Compound & System & Functional & Calculated largest gap near E$_{F}$ [eV] & Calculated highest occupied to lowest unoccupied eigenvalue gap [eV] \\
\hline
ZrReS$_{4}$ & neutral Re-on-Zr antisite defect (ReZr) in a sheet, supercell of 36 atoms & HSE06 & 0.307 & 0.000 \\